(110) intermetallic NbVRu<sub>2</sub> surface [P4/mmm], 4.1 Å thick film by r²SCAN => near-Fermi-level density of states (DOS, window half-width ≈ 0.2 eV) 1.363 states/eV per atom
copper arsenide (Cu<sub>4</sub>As) [I4/m], (100) slab, 8.7 Å thick film by PBEsol+D3(BJ) => near-Fermi-level density of states (DOS, window half-width ≈ 0.2 eV) 0.334 states/eV per atom
SnSbSe3 [R-3] by EV93 => reflectance R at λ = 589 nm 39.36 %, RI at 589 nm 3.960, absorption index k at 589 nm 1.234, RI at 193 nm 1.477, absorption index k at 193 nm 2.009
intermetallic SrAu<sub>2</sub>AgAl<sub>2</sub> [P-3m1] by PET-OMat-S (machine-learned potential) => ΔE<sub>f</sub> -0.54 eV atom⁻¹